Calculated properties

Task: estimate the r2SCAN+rVV10 result for ordered ZnTe0.6Se0.4 (space group P21, no. 4).
Answer: net moment 0.00 μB/atom

Q: What does DFT (r2SCAN) give for the Ni-Pd compound Ni2Pd3 (space group P-3m1, no. 164)?
A: The density is 10.73 g/cm³, the energy above competing phases is 70 meV/atom, the cohesive energy is 4.27 eV/atom and the states at Fermi level is 0.92 per eV per atom.

As measured, LiMnP (LiMnP type, P4/nmm) has a density of 3.05 g/cm³ (measured density).
Q: What does DFT (r2SCAN) give for lithium manganese phosphide (LiMnP) (space group P-62m, no. 189)?
A: The density is 3.60 g/cm³, the energy above competing phases is 163 meV/atom and the cohesive energy is 3.34 eV/atom.

Q: What does DFT (r2SCAN) give for IrLi2TeSe5 (space group P-1, no. 2)?
A: The density is 5.98 g/cm³, the energy above competing phases is 55 meV/atom, the cohesive energy is 3.38 eV/atom and the states at Fermi level is 0.17 per eV per atom.

Task: estimate the DFT (r2SCAN) result for CrTh2N4 (space group I4/mmm).
Answer: bulk modulus 228 GPa

Q: What does DFT (r2SCAN) give for GdIrO3 (space group Imma) (remark: the magnetic order is undecided)?
A: The net moment is 0.20 μB/atom.

Q: What does DFT (r2SCAN) give for Ba3MgTe4 (space group P21/m)?
A: The net moment is 0.00 μB/atom.

Task: estimate the DFT (r2SCAN) result for the Tc-Au-Tl compound TcAu2Tl5 (space group P21/m, no. 11).
Answer: volume 25.8 Å³/atom

Task: estimate the r2SCAN+rVV10 result for vanadium selenide (V2Se9) (space group C2/c, no. 15).
Answer: bulk modulus 20 GPa

Task: estimate the hybrid DFT (HSE06) result for dipotassium dimolybdate (K2Mo2O7) (space group C2/c, no. 15).
Answer: energy of formation -2.06 eV/atom

Task: estimate the DFT (r2SCAN) result for rubidium cerium mercury oxide (RbCeHgO3) (space group C2/m, no. 12).
Answer: density 6.73 g/cm³, energy above competing phases 62 meV/atom and cohesive energy 4.56 eV/atom

Task: estimate the r2SCAN+rVV10 result for chromium disulfide (CrS2) (space group I-42d, no. 122).
Answer: largest atomic moment 2.10 μB, magnetisation 0.35 T, size of the spin polarisation at Fermi level 100 % and lead of parallel spins over the best other order 89 meV per magnetic atom